Calculated properties

formula, space group, system, functional, remark, "initial-state Al 2p core-level binding energy shift relative to the pristine crystal, averaged over 2 atoms at 2.9 Å from the defect center (lower value of 2 inequivalent site types at that distance) [eV]", "initial-state Al 2p core-level shift (CLS, binding-energy scale) from pristine bulk for one atom in the shell 2.9 Å from the defect center, higher in value of the shell's 2 site classes [eV]", "Al 2p initial-state CLS (binding-energy scale, perfect-crystal reference) of one atom at a distance of 3.0 Å from the defect centre [eV]", "ΔEB(Al 2p) relative to the perfect crystal (initial state, mean of 2 atoms 3.2 Å from the defect centre) [eV]", "initial-state Al 2p core-level binding energy shift relative to the pristine crystal, averaged over 2 atoms at 3.4 Å from the defect center (lower value of 2 inequivalent site types at that distance) [eV]", "initial-state ΔEB(Al 2p) w.r.t. perfect crystal (avg. of 2 atoms at r = 3.4 Å from defect center, higher-valued of 2 site types at this r) [eV]"
wurtzite AlN, P63mc, "Ga on Al's site next to S on N's site, charge -1", r2SCAN meta-GGA, "such values missed their lab check, which had only other elements", -0.04, 0.01, -0.47, -0.74, -0.83, -0.51